Calculated properties

crystal; symmetry; system; theory; remark; result
surface reaction CH3O_ads → HCHO_ads + H_ads on NiSi(111), Ni/Si termination; -; -; RPBE//rev-vdW-DF2; -; activation barrier from the adsorbed reactant 1.70 eV
pristine Rh(111); -; "Al atom (in C4H10AlO; bonded to O and C, and to 2 Rh of the surface) of reacted AlMe2(OiPr) (split into C4H10AlO (on Rh) and CH3 (on Rh)), surface concentration Γ = 1.01 nm⁻²"; r2SCAN+rVV10; other products may be lower; "bond length Al-O 1.78 Å; bond length Al-C 1.96 Å; bond length Al-Rh (to the surface) 2.48 Å; height above the adsorbate-free surface's top heavy atom 2.1 Å"
zinc-blende BP; F-43m; interstitial Ru; G₀W₀@r2SCAN + r2SCAN relaxation energies; "a lower state may be missing; less sure for a partly filled d or f shell; a charge may not be stable; an unsure finite-size correction; not converged with the cell's size; not checked against measurements"; transition level above valence band (+2/+1) 0.12 eV
otherwise H-covered 4H-SiC(000-1) with bilayer steps; -; "reaction SiH2(g) → SiH2* (addition to dangling bonds; the Si atom bridges the two sites) at two neighbouring atoms of a step's edge (bare Si and bare Si), 2.62 nm² cell"; ωB97M-V//r2SCAN+rVV10; "r2SCAN+rVV10 missed its lab check on barriers; a spin crossing wasn't calculated; the saddle may be that of another motion"; "activation barrier (from the adsorbed state) 0.03 eV; reverse barrier 1.83 eV"
amorphous Al2O3 with 7.2 OH per nm², carrying the product of O-H* + Ru(EtCp)2 → O-Ru(EtCp)* + EtCpH; -; reaction Ru(EtCp)* + H2 → RuH(EtCp)* + H* (with that H on an atom that held the fragment), 1.11 nm² cell, gas at 10 Pa; transition-state theory on r2SCAN+rVV10; "not checked against measurements; one patch of a glass that a learned potential made; the slab has a lower form"; log10 of the reverse rate constant in s⁻¹ (250 °C) 9.1
amorphous HfO2 with 6.7 OH groups/nm²; -; "surface Hf atom (bonded to 6 O, and to I of the adsorbate; 3.3 Å below the adsorbate-free surface's top heavy atom) beside intact adsorbed EtI, surface concentration Γ = 0.84 nm⁻²"; HSE06 ΔSCF on r2SCAN+rVV10 geometries; "its lab check passed, but had no case like this; one small patch, and a learned potential made the glass; less sure for a transition metal in a compound"; core-level Hf 4f7/2 binding-energy shift (relative to the substrate's own line) 0.25 eV
Rh adatom on monolayer 1H-MoS2 (free-standing, one S vacancy in the upper face) under 6% biaxial tension; -; -; HSE06+rVV10 on r2SCAN+rVV10 geometries; the same calculation in r2SCAN+rVV10 missed its lab check; "binding energy (at its deepest site, against the free atom, positive if bound) 4.72 eV; energy relative to the free atom (at the transition state for passing through) -3.80 eV; energy relative to an adatom on the pristine sheet (at its deepest site) -1.77 eV; energy relative to an adatom on the pristine sheet (at the transition state for passing through) -0.85 eV"
gaseous BiH3; -; name: bismuth trihydride; r2SCAN-D4//ωB97X-D3(BJ); not checked against measurements; "vertical ionization energy 9.83 eV; adiabatic ionization energy (the cation is rearranged) 8.39 eV"
diamond (C); -; substitutional Li impurity (Li_C), ground-state structure at each charge state q; HSE06 hybrid DFT; the spin is unsure; "change in formation energy at a hydrostatic volume change of -1.5% (charge 0) 250 meV; change in formation energy at a hydrostatic volume change of +1.5% (charge 0) -251 meV; change in formation energy at -2% biaxial strain in the (001) plane in the most favourable orientation (charge 0) 525 meV; change in formation energy at +2% biaxial strain in the (001) plane in the most favourable orientation (charge 0) -635 meV; change in formation energy at -1% strain under uniaxial stress along [110] in the most favourable orientation (charge 0) 104 meV; change in formation energy at +1% strain under uniaxial stress along [110] in the most favourable orientation (charge 0) -180 meV"
S adatom on Mo(110); -; 1.8 S atoms per nm², energetically preferred site; BEEF-vdW on rescaled rev-vdW-DF2 geometries; the same calculation in rev-vdW-DF2 missed its lab check on pure metals; adsorption energy (S taken from gaseous H2S minus H2, negative if exothermic) -2.92 eV
Ru in place of one Al atom 1.1 Å below the Al-terminated Al3Ti(110) surface; -; -; BEEF-vdW on rescaled rev-vdW-DF2 geometries; the same calculation in rev-vdW-DF2 missed its lab check on pure metals; "substitution energy (Ru taken from solid Ru, Al returned to solid Al) -0.04 eV; segregation energy (from the like site 4.0 Å deep, negative if this site is favored) -0.78 eV"
isolated neutral Ag–Tl atom pair; -; lowest state found, referenced to the free atoms; scalar-relativistic ωB97M-V; "not checked against measurements; lacks spin-orbit coupling, which matters here"; "interaction energy (1.2 Å apart) 137.2 eV; interaction energy (1.3 Å apart) 90.53 eV; interaction energy (1.4 Å apart) 59.47 eV; interaction energy (1.5 Å apart) 38.58 eV; interaction energy (1.6 Å apart) 24.90 eV; interaction energy (1.8 Å apart) 9.549 eV"
amorphous InGaZnO4; -; "O atom (bonded to 1 In, 1 Ga and 1 Zn; 2.91 Å from the defect) at an O vacancy holding two H (charge 0; as two H on metals; the missing O was bonded to 1 Ga and 2 Zn; nearest metals Zn at 1.5 Å, Zn at 2.7 Å, Zn at 2.8 Å, Zn at 3.5 Å and Ga at 3.5 Å)"; r2SCAN meta-GGA; "such values missed their lab check; a learned potential made the glass; the structure isn't a minimum in HSE06; includes a lasting rearrangement of the glass"; "quadrupole coupling C_Q of ¹⁷O 5.16 MHz; field-gradient asymmetry η 0.21"
interstitial O at the Σ3 (112)[1-10] symmetric tilt grain boundary in L12 Al3Sc; -; solute concentration at the boundary of 1 atom/1.64 nm²; r2SCAN meta-GGA; not checked against measurements; segregation energy from an interstitial site in bulk Al3Sc (negative if bound) (most stable site) -1.22 eV
unimolecular decomposition of RuCl2(g) to RuCl(g) and Cl(g); -; -; r2SCAN-D4//ωB97X-D3(BJ); not checked against measurements; bond dissociation energy at 0 K 4.22 eV
gaseous TaCl4Br; -; name: bromotetrachlorotantalum; binary-encounter-Bethe (BEB) theory on Hartree-Fock orbitals with an ωB97M-V threshold; "not checked against measurements; Hartree-Fock's electronic state may differ from DFT's"; "peak total electron-impact ionization cross section 18.9 Å²; electron energy at the peak of the ionization cross section 72 eV"
gas-phase dissociative electron attachment e⁻ + n-C3F7OCF=CF2 → n-C3F7⁻ + CF2CFO; -; parent molecule: perfluoro(propyl vinyl ether); ωB97M-V//ωB97X-D3(BJ); not checked against measurements; thermochemical threshold energy at 0 K 0.13 eV
a 4-layer stack of MoSe2 in AbA BcB CaC AcA stacking; -; sites lettered from the bottom, anions in capitals; optB86b-vdW; not checked against measurements; "mean electrostatic potential at layer 2's atoms minus layer 1's (from the bottom) -42.2 mV; mean electrostatic potential at layer 3's atoms minus layer 2's (from the bottom) -51.7 mV; mean electrostatic potential at layer 4's atoms minus layer 3's (from the bottom) -10.6 mV"
single Ru atom on freestanding monolayer h-BN with a tetravacancy (one B and its three nearest neighbours missing); -; -; HSE06+rVV10 on r2SCAN+rVV10 geometries; the same calculation in r2SCAN+rVV10 missed its lab check; "binding energy (at its deepest site, against the free atom, positive if bound) 4.04 eV; energy relative to an adatom on the pristine sheet (at its deepest site) -3.24 eV"
B2H6 on TiN(111) with θ(O) = 1 ML in the next N lattice positions and θ(H) = 1/3 ML on top of the O; -; adsorbed without dissociation, 1.08/nm²; r2SCAN+rVV10; an idealized termination; "deformation energy of the surface 0.00 eV; deformation energy of the adsorbate 0.00 eV; interaction energy of the deformed adsorbate and surface -0.39 eV; nonlocal dispersion term of the adsorption energy -0.21 eV"
aqueous conversion of [SiO(C2H5O2)(OH)2]⁻ (tetrahedral, singlet, ligand bound by 1 alcohol O, protonated at alcohol O) to [Si(C2H4O2)(OH)3]⁻ (trigonal bipyramidal, singlet, ligand bound by 2 alcohol O); -; "balanced by liquid water; ligand, in any protonation state: ethylene glycol"; ωB97M-V/SMD//B3LYP-D4 with no outer waters; not checked against measurements; standard Gibbs energy change at 25 °C -1.7 kJ/mol
SiCl3CH3 adsorbed on Si-terminated PtSi(011) (axes b < a < c); -; -; detailed balance with unit sticking on optB88-vdW//rev-vdW-DF2; the same calculation in rev-vdW-DF2 missed its lab check on binding energies; "log10 of the desorption rate constant in s⁻¹ (200 °C) 11.1; log10 of the desorption rate constant in s⁻¹ (300 °C) 11.8; log10 of the desorption rate constant in s⁻¹ (400 °C) 12.4"
amorphous ternary oxide containing indium and gallium in a mole ratio of 1 to 5; -; "H atom (neighbours Ga at 1.53 Å (which has 3 O); nearest O at 2.23 and 2.44 Å) at an O vacancy holding one H (charge +1; as H on metal; the missing O was bonded to 3 Ga; nearest metals Ga at 2.0 Å, Ga at 2.2 Å, Ga at 2.7 Å, Ga at 3.0 Å and Ga at 3.3 Å)"; LAK on r2SCAN geometries; "such values missed their lab check, which had only other elements; a learned potential made the glass; includes a lasting rearrangement of the glass"; "quadrupole coupling C_Q of ²H 0.081 MHz; field-gradient asymmetry η 0.18"
an adatom of Au on free-standing monolayer 1T-HfS2; -; -; HSE06 hybrid DFT; "a shallow level, mostly set by the cell's size; depends on the cell's size; such values missed their lab check"; "transition level above valence band (+1/0) 1.89 eV; transition level below conduction band (+1/0) 0.29 eV; transition level relative to the vacuum level (+1/0) -5.17 eV"
V_O near the Al2O3/4H-SiC(0001) interface; -; 5.9 Å into amorphous Al2O3 from interface 1 (Si face, (0001), of 4H-SiC), site bonded to 3 Al; TASK; "one site in one model; includes a wider rearrangement of the stack; not converged with the cell's size; a lower structure may be missing; the same calculation in HSE06 missed its lab check"; transition level above valence band of 4H-SiC (+2/0) 1.87 eV
ionizing electron–NiO(OH) collision producing NiO + OH⁺ + 2e in the gas phase; -; -; CCSD(T)//ωB97X-D3(BJ); not checked against measurements; thermochemical threshold energy at 0 K 16.22 eV
HfO2 (polar orthorhombic Pca2₁) doped with Ca on 3.12% of the cation sublattice and charge-balanced by vacancies on 1.56% of O sites; -; ε = -1% (biaxial), (111) film, Hf31CaO63 SQS supercell, uniform P reversal, spacer and polar layers trading places; r2SCAN+rVV10; not checked against measurements; "energy of the reversed state relative to the start, with the dopants left in place 22.7 meV per formula unit; spontaneous polarization (half the charge switched along c) 52.2 μC/cm²; spontaneous polarization (normal to the film) 30.8 μC/cm²"
bare anatase TiO2(101); -; "surface O atom (bonded to H and 2 Ti; donating an H bond to Br; level with the adsorbate-free surface's top heavy atom) beside reacted HBr (split into Br (on Ti) and H (on O)), coverage 0.86 per nm²"; r2SCAN+rVV10; other products may be lower; "bond length O-H 0.98 Å; shortest bond length O-Ti 1.96 Å; longest bond length O-Ti 2.05 Å; hydrogen-bond length from H to its acceptor (donated to Br) 2.47 Å"
MgO (rock salt); -; (111) film clamped to the lattice of TiN, space group R-3m, pseudocubic axes a ≤ b ≤ c, single domain at 0 K and fixed strain; r2SCAN+rVV10 with PBEsol's Born charges and ε∞; "not checked against measurements; functionals give different space groups; r2SCAN+rVV10 misses the rise in permittivity seen in real (Be,Mg)O films"; "permittivity between fields of ±1 MV/cm (normal to the film) 9.78; polarization induced by 1 MV/cm (normal to the film) 0.78 μC/cm²; energy density stored at 1 MV/cm (normal to the film) 0.39 J/cm³"
gas-phase dissociative ionization e⁻ + Hf(NMe2)2(OH) → Hf(NMe2)2⁺ + OH + 2 e⁻; -; -; r2SCAN-D4//ωB97X-D3(BJ); not checked against measurements; thermochemical threshold energy at 0 K 11.16 eV
gaseous VCl3(NMe2); -; name: trichloro(dimethylamido)vanadium; ωB97M-V//ωB97X-D3(BJ); -; change in the anion's energy on relaxing from the neutral's geometry -0.52 eV
CuAu-I ordered InGaAs2; -; Ga-site Hf (Hf_Ga), q = +1, mostly random alloy modeled by alternating In/Ga (001) layers; r2SCAN meta-GGA; "such values missed their lab check, which had only other elements; one k-point can split like atoms by about 0.3 eV"; "initial-state In 3d binding-energy shift from the perfect crystal (mean over 8 atoms 4.2 Å from the defect's centre) 0.29 eV; initial-state Ga 2p binding-energy shift from the perfect crystal (mean over 3 atoms 4.2 Å from the defect's centre) 0.24 eV"